| Crystal | Space group | System | Method | Result | expt. |
|---|---|---|---|---|---|
| As4CoRh3S4 | No. 146 | - | HSE06 | onset of strong absorption (10 per μm) 2.365 eV; reflectance at 589 nm 39.46 %; refractive index at 589 nm 4.379; extinction coefficient at 589 nm 0.010; refractive index at 193 nm 2.147; extinction coefficient at 193 nm 2.372 | - |
| beta-MgMoO4 | C2/m | Ti substituting for Mg (site 2 of 2), 1 in 4 | EV93 | onset of strong absorption (10 per μm) 0.625 eV; reflectance at 589 nm 10.94 %; refractive index at 589 nm 1.985; extinction coefficient at 589 nm 0.075; refractive index at 193 nm 1.939; extinction coefficient at 193 nm 0.811 | - |
| AgFrLi2S2 | No. 12 | - | rSCAN | onset of strong absorption (10 per μm) 3.534 eV; reflectance at 589 nm 11.32 %; refractive index at 589 nm 2.014; extinction coefficient at 589 nm 0.000; refractive index at 193 nm 1.320; extinction coefficient at 193 nm 0.738 | - |
| Hf2Te3SCl4 | Cm | - | HSE06+D3(BJ) | onset of strong absorption (10 per μm) 1.827 eV; reflectance at 589 nm 24.79 %; refractive index at 589 nm 2.825; extinction coefficient at 589 nm 0.629; refractive index at 193 nm 1.818; extinction coefficient at 193 nm 1.070 | - |
| F6SnSr | No. 166 | - | r²SCAN | onset of strong absorption (10 per μm) 6.944 eV; reflectance at 589 nm 3.976 %; refractive index at 589 nm 1.498; extinction coefficient at 589 nm 0.000; refractive index at 193 nm 1.733; extinction coefficient at 193 nm 0.051 | - |
| BaSrIn4O8 | Pm | - | HSE06 | onset of strong absorption (10 per μm) 4.820 eV; reflectance at 589 nm 9.205 %; refractive index at 589 nm 1.871; extinction coefficient at 589 nm 0.000; refractive index at 193 nm 2.192; extinction coefficient at 193 nm 0.401 | - |
| K2Li2Se4Ti | No. 21 | - | PBEsol | onset of strong absorption (10 per μm) 2.447 eV; reflectance at 589 nm 23.06 %; refractive index at 589 nm 2.842; extinction coefficient at 589 nm 0.122; refractive index at 193 nm 1.965; extinction coefficient at 193 nm 1.274 | - |
| potassium hexafluoroosmate(V) | No. 166 | - | PBEsol | onset of strong absorption (10 per μm) 4.273 eV; reflectance at 589 nm 6.288 %; refractive index at 589 nm 1.669; extinction coefficient at 589 nm 0.000; refractive index at 193 nm 1.423; extinction coefficient at 193 nm 0.005 | - |
| As3Fe2Ge8P5 | No. 1 | - | r²SCAN | onset of strong absorption (10 per μm) 1.774 eV; reflectance at 589 nm 47.92 %; refractive index at 589 nm 5.278; refractive index at 193 nm 1.399; extinction coefficient at 193 nm 3.006 | - |
| Ca4GeS5 | No. 79 | - | r²SCANh | onset of strong absorption (10 per μm) 3.401 eV; reflectance at 589 nm 18.61 %; refractive index at 589 nm 2.518; extinction coefficient at 589 nm 0.000; refractive index at 193 nm 1.784; extinction coefficient at 193 nm 1.557 | - |
| Cl2HfSTe | No. 8 | - | r²SCAN | onset of strong absorption (10 per μm) 1.928 eV; reflectance at 589 nm 27.41 %; refractive index at 589 nm 2.964; extinction coefficient at 589 nm 0.788; refractive index at 193 nm 1.926; extinction coefficient at 193 nm 1.011 | - |
| Cs2F12Ge2LiNa | No. 5 | - | r²SCAN | onset of strong absorption (10 per μm) 8.070 eV; reflectance at 589 nm 2.732 %; refractive index at 589 nm 1.396; extinction coefficient at 589 nm 0.000; refractive index at 193 nm 1.499; extinction coefficient at 193 nm 0.000 | - |
| AlNOZn | No. 29 | - | PBEsol | onset of strong absorption (10 per μm) 3.763 eV; reflectance at 589 nm 15.29 %; refractive index at 589 nm 2.284; extinction coefficient at 589 nm 0.002; refractive index at 193 nm 2.533; extinction coefficient at 193 nm 0.805 | - |
| HfZrSi2C4 | P3m1 | - | PBEsol | onset of strong absorption (10 per μm) 0.945 eV; reflectance at 589 nm 31.30 %; refractive index at 589 nm 3.372; extinction coefficient at 589 nm 0.720; refractive index at 193 nm 2.284; extinction coefficient at 193 nm 2.451 | - |
| S3TeZn4 | No. 8 | - | HSE06 | onset of strong absorption (10 per μm) 3.849 eV; reflectance at 589 nm 20.11 %; refractive index at 589 nm 2.626; extinction coefficient at 589 nm 0.039; refractive index at 193 nm 3.255; extinction coefficient at 193 nm 2.067 | - |
| cadmium germanium diphosphide chalcopyrite | - | - | PBEsol | onset of strong absorption (10 per μm) 1.742 eV; reflectance at 589 nm 43.93 %; refractive index at 589 nm 4.309; extinction coefficient at 589 nm 1.598; refractive index at 193 nm 1.373; extinction coefficient at 193 nm 2.522 | refractive index 3.15 (chalcopyrite, at 10600 nm) |